formula; system; method; remark; XPS chemical shift of N 1s vs. N bonded to 3 H in NH3(g) [eV]
α-cristobalite SiO2(101) with 4.9 single silanols per nm²; "N atom (in C2H7AlN; bonded to 2 H and Al; accepting an H bond from O) of the adsorbed product of the step O-AlEt2* + NH3 → O-AlEt(NH2)* + C2H6 (earlier: AlEt3 monomer binds at O-H and loses Et as C2H6), coverage 0.61 per nm²"; PBEsol ΔSCF on r²SCAN+rVV10 geometries; "not checked against measurements; the product may have lower forms"; -1.59